DFT results

When the (110) surface of RuIrO4 (space group I41md) (11.2 Å film) is calculated with PBEsol, the density of states within about 0.2 eV of the Fermi energy is 0.652 states/eV per atom.

We ran LDA on tetragonal SrPd2ZnAl (space group I-4m2) and found that its density of states within about 0.2 eV of the Fermi energy is 0.435 states/eV per atom.

We ran PBEsol on a (11-20) slab of rhombohedral Ru3Rh3Co2 (space group R-3m) (5.3 Å film) and found that its density of states within about 0.2 eV of the Fermi energy is 1.555 states/eV per atom, its spin polarization near the Fermi level is -8.89 % and its largest on-site spin moment is 1.765 μB.

When a (1 0 1) slab of tetragonal Hf4ZnGa (space group P4/mcc) (8.1 Å film) is calculated with r2SCAN, the density of states within about 0.2 eV of the Fermi energy is 0.980 states/eV per atom.

When CaZn2GaAl (space group I-4m2) is calculated with HSE06, the density of states within about 0.2 eV of the Fermi energy is 0.294 states/eV per atom.

We ran r2SCAN+rVV10 on a (1 1 0) slab of tetragonal Fe2Al (space group I4_1/amd) (3.8 Å film) and found that its density of states within about 0.2 eV of the Fermi energy is 0.712 states/eV per atom and its largest on-site spin moment is 2.987 μB.

When a (0 0 1) slab of cubic NbSi (space group P2_13) (5.0 Å film) is calculated with PBEsol, the density of states within about 0.2 eV of the Fermi energy is 0.729 states/eV per atom.

We ran r2SCAN on rhombohedral Mg4IrCu2 (space group R-3m) and found that its density of states within about 0.2 eV of the Fermi energy is 0.417 states/eV per atom.

When orthorhombic Au5Cu (space group Cmmm) is calculated with r2SCAN+D3(BJ)-ATM, the density of states within about 0.2 eV of the Fermi energy is 0.254 states/eV per atom.

When a (0 1 0) slab of orthorhombic WV2IrO8 (space group Imm2) (9.9 Å film) is calculated with r2SCAN, the density of states within about 0.2 eV of the Fermi energy is 0.216 states/eV per atom, the spin polarization near the Fermi level is 99.87 % and the largest on-site spin moment is 1.230 μB.

We ran PBEsol+D3 on a (1 1 0) slab of gallium-III (10.0 Å film) (remark: doubtful) and found that its density of states within about 0.2 eV of the Fermi energy is 0.543 states/eV per atom.

When the (010) surface of Ti5V3C2N2 (space group Cm) (6.8 Å film) is calculated with LDA, the density of states within about 0.2 eV of the Fermi energy is 0.958 states/eV per atom and the spin polarization near the Fermi level is 6.29 %.

We ran HSEsol on the (110) surface of Rh5Pt3 (space group P4/mmm) (9.6 Å film) (remark: doubtful) and found that its density of states within about 0.2 eV of the Fermi energy is 1.085 states/eV per atom.

When tetragonal La5PtZn4 (space group P4/mmm) is calculated with HSE03, the density of states within about 0.2 eV of the Fermi energy is 0.807 states/eV per atom.

When a (0 1 0) slab of monoclinic SrLaO4 (space group Cm) (8.1 Å film) is calculated with BLYP, the density of states within about 0.2 eV of the Fermi energy is 1.175 states/eV per atom.

We ran SG4 on a (11-20) slab of hexagonal MgTi5 (space group P-6m2) (8.8 Å film) and found that its density of states within about 0.2 eV of the Fermi energy is 1.274 states/eV per atom.

We ran HSEsol+SOC on a thin (001)-oriented layer of Y2PtSi (about 7 Å thick (on the ordered crystal's own axes)) (remark: doubtful) and found that its density of states within about 0.2 eV of the Fermi energy is 0.246 states/eV per atom.

We ran r2SCAN-L on a sheet of Co3NiO8 (space group R-3m) (2 layers) and found that its density of states within about 0.2 eV of the Fermi energy is 0.570 states/eV per atom, its spin polarization near the Fermi level is -88.44 % and its largest on-site spin moment is 0.699 μB.

We ran r2SCAN on a (0 0 1) slab of cubic thulium (Tm) (space group Fm-3m) (7.5 Å film) and found that its density of states within about 0.2 eV of the Fermi energy is 5.731 states/eV per atom, its spin polarization near the Fermi level is -74.20 % and its largest on-site spin moment is 1.819 μB.

When tetragonal Y5CuIn4 (space group P4/mmm) is calculated with PBEsol, the density of states within about 0.2 eV of the Fermi energy is 0.719 states/eV per atom, the G_Hill is 33.04 GPa, the Young's modulus (Voigt–Reuss–Hill average) is 85.02 GPa, the second-order elastic constant C11 is 94.29 GPa, the second-order elastic constant C12 is 44.98 GPa and the second-order elastic constant C13 is 57.77 GPa.

When a (1 0 0) slab of tetragonal HfRhNiZn (space group I-4m2) (8.1 Å film) is calculated with r2SCAN, the density of states within about 0.2 eV of the Fermi energy is 0.558 states/eV per atom.

When a (1 1 0) slab of tetragonal MnFe2CoNi2 (space group P4/mmm) (3.4 Å film) is calculated with r2SCAN, the density of states within about 0.2 eV of the Fermi energy is 0.927 states/eV per atom, the spin polarization near the Fermi level is -66.94 % and the largest on-site spin moment is 3.998 μB.

When a thin (110)-oriented layer of Ta3Cr (about 9 Å thick, with Mo for the outermost Cr) is calculated with PBEsol, the density of states within about 0.2 eV of the Fermi energy is 0.953 states/eV per atom.

We ran HSE06 on a (11-20) slab of rhombohedral CuInSn (space group R-3m) (4.5 Å film) (remark: doubtful) and found that its density of states within about 0.2 eV of the Fermi energy is 0.338 states/eV per atom.